Simulation summary

compound	case	method	remark	adsorption energy (negative if bound) [eV]
TiCl4 + bare rutile TiO2(110) system	intact molecule, surface coverage 0.87 nm^-2	HSE06-D3//r²SCAN+rVV10	not checked against measurements; depends on the slab's thickness; at best metastable, as a reacted form is lower in r2SCAN+rVV10	-1.02